First-principles data

orthorhombic Mg-Pt-Al compound Mg2Pt3Al [Cmmm]; r2SCAN meta-GGA; plasma frequency 6.55 eV; rms Fermi velocity 11.2 ×10⁵ m/s; resistivity times mean free path 13.6 ×10⁻¹⁶ Ω m²; lowest plasma frequency 5.67 eV; highest plasma frequency 7.87 eV; resistivity times mean free path along best axis 9.25 ×10⁻¹⁶ Ω m²
orthorhombic Sr2PbF6 (strontium lead fluoride) [Immm]; r2SCAN shifted to the HSE06 gap; refractive index at long wavelengths 1.59; electronic permittivity 2.52; refractive index at 589 nm 1.60; birefringence at long wavelengths 0.001; birefringence at 589 nm 0.001; Abbe number 54
orthorhombic BaCaCuSi3 (barium calcium copper silicide) [Fmmm]; r2SCAN meta-GGA; electrons per atom (filled shells, Ba 5p) 6.0; band centre from the Fermi level (filled shells, Ba 5p) -13.24 eV; electrons per atom (filled shells, Cu 3d) 9.8; band centre from the Fermi level (filled shells, Cu 3d) -3.33 eV; electrons per atom (filled shells, Si 3p) 3.5; band centre from the Fermi level (filled shells, Si 3p) -2.69 eV
Fe19Si12O48 [P-1]; r2SCAN+U; magnetisation 0.027 T
monoclinic Ba4BiAsI2 [P2/m]; HSE06 hybrid DFT; calculated band gap 1.31 eV
tetragonal Hf-Zr-Rh-Zn compound HfZrRh4Zn2 [P4/mmm]; r2SCAN meta-GGA; energy of formation -0.87 eV/atom
tetragonal Y2S (yttrium sulfide) [P4/nmm]; r2SCAN+rVV10 (remark: metallic, and in good metals electrons carry most of the heat); electronic thermal conductivity by Wiedemann Franz at 300 K (r2SCAN) 13 W/(m K); bulk over shear modulus 1.55; longitudinal sound speed 5.37 km/s; transverse sound speed 3.17 km/s; mean sound speed 3.51 km/s; Debye temperature 354 K; minimum lattice thermal conductivity 0.75 W/(m K)
orthorhombic KSr2NbO5 (potassium strontium niobium oxide) [Immm]; HSE06 hybrid DFT; calculated band gap 4.31 eV
HgZnS2 [P3m1]; r2SCAN meta-GGA; shear modulus 22.2 GPa; Young's modulus 59.9 GPa; Poisson ratio 0.35; density 6.06 g/cm³; hydrostatic bulk modulus 64.6 GPa; universal anisotropy index 0.32
trigonal ScInSnBr6 (scandium indium tin bromide) [P312]; HSE06 hybrid DFT; calculated band gap 3.00 eV
monoclinic CdGaICl4 [C2/m]; r2SCAN+rVV10; nearest neighbours (Ga–Cl) 2.13 Å; nearest neighbours (Cd–Cl) 2.61 Å; nearest neighbours (Cd–I) 2.82 Å
tetragonal CsKCaI4 (cesium potassium calcium iodide) [I4mm]; r2SCAN+rVV10; nearest neighbours (Ca–I) 3.02 Å; nearest neighbours (K–I) 3.53 Å; nearest neighbours (Cs–I) 3.64 Å
Rb2CdCrCl6 [I4/mmm]; HSE06 hybrid DFT; calculated band gap 1.95 eV
tetragonal Sc-Mg-Pt-Ga compound ScMgPt4Ga2 [P4/mmm]; r2SCAN meta-GGA; states at the Fermi level per eV per atom of its element (Sc 3d) 0.36; states at the Fermi level per eV per atom of its element (Pt 5d) 0.18; states at the Fermi level per eV per atom of its element (Ga 4s) 0.071; states at the Fermi level per eV per atom of its element (Ga 4p) 0.31
BaIn3Sn [Imm2]; r2SCAN meta-GGA; nearest neighbours (In–Sn) 2.85 Å; nearest neighbours (In–In) 2.94 Å; nearest neighbours (Ba–In) 3.78 Å
tetragonal Mg-Pd-Al compound Mg5Pd4Al [P4/mmm]; r2SCAN meta-GGA; field gradient Vzz (Al) -0.04 ×10²¹ V/m²; field gradient's asymmetry (Al) 0.00; quadrupole coupling size (Al) 0.150 MHz; highest NQR line (Al) 0.045 MHz